First-principles data

INT2 of the aqueous H2O2 oxidation of the Ge-Se bond in the GeH2(OH)-SeGeH3 cluster model of GeSe, 3 further explicit waters, etchant at 1 mol/L, multistep oxidation; at this point: with the bond whole after the oxidant has split by B3LYP-D4/C-PCM -> Ge–Se_LG distance (LG: leaving group) 2.477 Å